When Ni4GeSi3 (Pm) (under biaxial strain of +2.4% in the (010) plane) is calculated with DFT (LDA), the density of states N(E) averaged over approximately EF ± 0.2 eV is 0.326 states/eV per atom. When PdNiGeSi (Pmc21) (uniaxial ε_[100] = +2.4%, ε⊥ = 0) is calculated with DFT-PBE, the density of states N(E) averaged over approximately EF ± 0.2 eV is 0.249 states/eV per atom. We ran optB88-vdW on Li2Ga2SSe3 (P3m1) (remark: doubtful) and found that its density of states N(E) averaged over approximately EF ± 0.2 eV is 0.151 states/eV per atom. When Cs2MoCl6 (cesium hexachloromolybdate(IV)) (Fm-3m) is calculated with DFT-PBEsol, the density of states N(E) averaged over approximately EF ± 0.2 eV is 0.731 states/eV per atom, the near-EF spin polarization is 100 %, the G_VRH is 5.62 GPa, the polycrystalline Young's modulus (Hill) is 14.55 GPa, the C11 is 16.87 GPa and the C12 is 9.31 GPa. When NbAsI (P-6m2) (lattice parameters set to NbPI values) is calculated with rev-vdW-DF2, the density of states N(E) averaged over approximately EF ± 0.2 eV is 1.218 states/eV per atom. We ran DFT-PBEsol on L12 Pt3Ga (Pm-3m) (+1.5% uniaxial strain along [111], other dimensions held) and found that its density of states N(E) averaged over approximately EF ± 0.2 eV is 0.646 states/eV per atom, its mean Fermi velocity ⟨vF⟩ is 3.479 10⁵ m/s, its strain energy is 3.902 meV atom⁻¹ and its uniaxial stress (+ tensile, − compressive) is 5.598 GPa. We ran DFT-PBE on TaP (tantalum phosphide) (P-6m2) and found that its density of states N(E) averaged over approximately EF ± 0.2 eV is 0.150 states/eV per atom and its mean Fermi velocity ⟨vF⟩ is 4.025 10⁵ m/s. When beta-H2CoO2 (under biaxial strain of +0.8% in the (0001) plane) is calculated with rev-vdW-DF2 (remark: doubtful: the average over energy may be far from the value at the Fermi level itself, and can even change the other way), the density of states N(E) averaged over approximately EF ± 0.2 eV is 0.959 states/eV per atom. We ran DFT-r2SCAN on SrFeSiO2 (P4/mmm) and found that its density of states N(E) averaged over approximately EF ± 0.2 eV is 0.355 states/eV per atom, its near-EF spin polarization is -8.98 % and its highest spin moment of any atom is 2.930 μB. We ran DFT-PBEsol on Hf2ZrCN2 (I4/mmm) and found that its density of states N(E) averaged over approximately EF ± 0.2 eV is 0.246 states/eV per atom, its polarization-averaged intraband plasma energy is 6.537 eV, its intraband plasma energy for polarisation parallel to the basal plane is 7.286 eV, its ħω_p,c is 4.690 eV, its orientationally averaged ρλ figure of merit is 10.50 10⁻¹⁶ Ω m² and its resistivity–mean free path product in the basal plane is 8.614 10⁻¹⁶ Ω m². We ran DFT-PBE on TiNbCAs (R3m) and found that its density of states N(E) averaged over approximately EF ± 0.2 eV is 0.369 states/eV per atom and its mean Fermi velocity ⟨vF⟩ is 2.986 10⁵ m/s. When fcc tantalum metal is calculated with WC, the density of states N(E) averaged over approximately EF ± 0.2 eV is 1.202 states/eV per atom and the mean Fermi velocity ⟨vF⟩ is 5.740 10⁵ m/s. We ran DFT-PBEsol on ZrNbN2 (P4/mmm) (-4.5% (001) biaxial strain, out-of-plane dimension fixed) and found that its density of states N(E) averaged over approximately EF ± 0.2 eV is 0.356 states/eV per atom, its mean Fermi velocity ⟨vF⟩ is 9.667 10⁵ m/s, its strain energy is 130.3 meV atom⁻¹ and its mean in-plane stress (negative in compression) is -47.12 GPa. We ran vdW-DF-cx on TiMoSeTe3 (P3m1) and found that its density of states N(E) averaged over approximately EF ± 0.2 eV is 0.342 states/eV per atom. When Ti3CN2 (P-3m1) (under biaxial strain of +1.5% in the (0001) plane) is calculated with DFT-PBE, the density of states N(E) averaged over approximately EF ± 0.2 eV is 0.403 states/eV per atom, the strain energy is 7.603 meV atom⁻¹ and the mean in-plane stress (negative in compression) is 8.176 GPa. We ran DFT-PBEsol on bcc tungsten (under biaxial strain of +1% in the (001) plane) and found that its density of states N(E) averaged over approximately EF ± 0.2 eV is 0.458 states/eV per atom, its mean Fermi velocity ⟨vF⟩ is 8.051 10⁵ m/s and its mean in-plane stress (negative in compression) is 5.377 GPa. When Hf2VN3 (I4/mmm) (lattice parameters set to Hf2ZrN3 values) is calculated with DFT-PBEsol (remark: doubtful), the density of states N(E) averaged over approximately EF ± 0.2 eV is 0.495 states/eV per atom. When NbSnSe2Te2 (P2/m) (under biaxial strain of -1.5% in the (001) plane) is calculated with PBE+D3(BJ), the density of states N(E) averaged over approximately EF ± 0.2 eV is 0.428 states/eV per atom, the strain energy is 3.306 meV atom⁻¹ and the mean in-plane stress (negative in compression) is -1.284 GPa. We ran DFT-PBE on NbTi3C2Si2 (Pmm2) (under biaxial strain of +1% in the (010) plane) and found that its density of states N(E) averaged over approximately EF ± 0.2 eV is 0.677 states/eV per atom. When TaNBr (R3m) (at 1 GPa) is calculated with optB88-vdW, the density of states N(E) averaged over approximately EF ± 0.2 eV is 0.615 states/eV per atom. We ran DFT-PBEsol on ScTaAl2 (Pmn21) (under biaxial strain of +2% in the (001) plane) and found that its density of states N(E) averaged over approximately EF ± 0.2 eV is 0.630 states/eV per atom, its strain energy is 6.249 meV atom⁻¹ and its mean in-plane stress (negative in compression) is 2.651 GPa. We ran SCAN on ReTiS2Se2 (P3m1) (external pressure of 1.5 GPa) and found that its density of states N(E) averaged over approximately EF ± 0.2 eV is 0.714 states/eV per atom. When MnHg2Ga2 (Fmmm) is calculated with DFT-PBE (remark: not the ground state), the density of states N(E) averaged over approximately EF ± 0.2 eV is 0.469 states/eV per atom, the near-EF spin polarization is -64.49 % and the highest spin moment of any atom is 1.518 μB. When hcp Au (P63/mmc) (+1% biaxial strain in the (11-20) plane) is calculated with DFT-PBE, the density of states N(E) averaged over approximately EF ± 0.2 eV is 0.307 states/eV per atom, the strain energy is -1.088 meV atom⁻¹ and the mean in-plane stress (negative in compression) is -0.254 GPa. We ran DFT-r2SCAN on ZrGa2-type TiAl2 (under uniaxial strain of +1.5% in the [001] direction) and found that its density of states N(E) averaged over approximately EF ± 0.2 eV is 0.398 states/eV per atom. We ran LAK on PdCo3 (Cmmm) and found that its density of states N(E) averaged over approximately EF ± 0.2 eV is 0.673 states/eV per atom, its mean Fermi velocity ⟨vF⟩ is 3.973 10⁵ m/s, its near-EF spin polarization is -64.59 % and its highest spin moment of any atom is 2.088 μB. When TaW3 (Fm-3m) is calculated with TPSS, the density of states N(E) averaged over approximately EF ± 0.2 eV is 0.377 states/eV per atom and the mean Fermi velocity ⟨vF⟩ is 7.939 10⁵ m/s. When TiVC2 (R-3m) (under biaxial strain of -2% in the (11-20) plane) is calculated with DFT-PBE, the density of states N(E) averaged over approximately EF ± 0.2 eV is 0.403 states/eV per atom, the mean Fermi velocity ⟨vF⟩ is 4.147 10⁵ m/s, the strain energy is 15.39 meV atom⁻¹ and the mean in-plane stress (negative in compression) is -13.18 GPa. We ran DFT-PBEsol on IrAl (Pm-3m) (lattice parameters set to NiAl values) and found that its density of states N(E) averaged over approximately EF ± 0.2 eV is 0.180 states/eV per atom, its mean Fermi velocity ⟨vF⟩ is 5.698 10⁵ m/s, its G_VRH is 175.7 GPa, its polycrystalline Young's modulus (Hill) is 464.7 GPa, its C11 is 600.3 GPa and its C12 is 353.6 GPa. When Sr2NbSnO6 (P4/m) is calculated with DFT-r2SCAN, the density of states N(E) averaged over approximately EF ± 0.2 eV is 0.358 states/eV per atom. We ran DFT (LDA) on Hf2TiSe4Te2 (P3m1) (under biaxial strain of +1.6% in the (0001) plane) (remark: doubtful) and found that its density of states N(E) averaged over approximately EF ± 0.2 eV is 0.206 states/eV per atom. We ran DFT-PBEsol on Co6ZnGeC2 (P4/mmm) (under biaxial strain of -1.6% in the (001) plane) and found that its density of states N(E) averaged over approximately EF ± 0.2 eV is 0.581 states/eV per atom.